Compound; Symmetry; Case; Theory; Result
SrPb5Te6; C2/m; +1.5% biaxial strain in the (010) plane; DFT-PBEsol; "energy relative to the unstrained cell 3.715 meV/atom; mean in-plane stress, positive in tension 1.140 GPa"
monoclinic copper germanium sulfide; Cc, #9; +0.8% strain applied along the [001] axis; DFT (r2SCAN); "energy relative to the unstrained cell 0.348 meV/atom; uniaxial stress, positive in tension 0.766 GPa"